At the r2SCAN level, Al2TiO5 (P2/m) shows a magnetic moment of 0.00 μB/atom.
At the r2SCAN+rVV10 level, HgZnSnGeP4 (I-4) shows a magnetic moment of 0.00 μB/atom.